Crystal	System	Theory	Remark	Result
V_O in a-InGaZnO<sub>4</sub> (cooling rate 270 K/ps)	mean of the samples	HSE06 (relaxed in HSE06) + transition-state theory with r2SCAN prefactors	a learned potential made the glass; not checked against measurements	log10 of the defect's diffusivity in cm²/s (charge +2, at 100 °C) -20.6; log10 of the defect's diffusivity in cm²/s (charge +2, at 200 °C) -16.4; log10 of the defect's diffusivity in cm²/s (charge +2, at 300 °C) -13.8; log10 of the defect's diffusivity in cm²/s (charge +2, at 400 °C) -11.9
interstitial H in amorphous Ga-Zn-O with an Ga/Zn atomic ratio of 1/2	156-atom supercell, sample 7	HISS + transition-state theory with r2SCAN prefactors	a learned potential made the glass; the activation energy is too high, to judge by measurements	log10 of the defect's diffusivity in cm²/s (charge +1, at 100 °C) -22.0; log10 of the defect's diffusivity in cm²/s (charge +1, at 200 °C) -17.7; log10 of the defect's diffusivity in cm²/s (charge +1, at 300 °C) -14.8; log10 of the defect's diffusivity in cm²/s (charge +1, at 400 °C) -12.8